{"compound": "silver indium telluride (AgInTe₂)", "space_group": "I4̄2m", "method": "DFT-PBEsol", "conduction-band effective mass [m_e]": 0.17}
{"compound": "In₂Ca₂I₃Cl₃", "space_group": "Cm", "method": "vdW-DF-cx", "conduction-band effective mass [m_e]": 3.36}
{"compound": "ZnMgLi₂Cs₂S₄", "space_group": "C222", "method": "PBEsol+D3(BJ)", "conduction-band effective mass [m_e]": 0.38}
{"compound": "InCsF₂Cl₂", "space_group": "P4/mmm", "method": "DFT-PBEsol", "conduction-band effective mass [m_e]": 0.38}
{"compound": "Sn₂Ag₄Se₃STe₂", "space_group": "P1", "method": "hybrid DFT (HSE06)", "conduction-band effective mass [m_e]": 0.11}
{"compound": "BiMg₄PN₆", "space_group": "Cm", "method": "DFT (r2SCAN)", "conduction-band effective mass [m_e]": 0.38}
{"compound": "Al₂CaSrSi₂O₈F₂", "space_group": "C2", "method": "r2SCAN+D3(BJ)-ATM", "conduction-band effective mass [m_e]": 0.46}
{"compound": "Pb₂CdSeTe₂", "space_group": "I4̄m2", "method": "hybrid DFT (HSE06)", "remark": "doubtful", "conduction-band effective mass [m_e]": 0.40}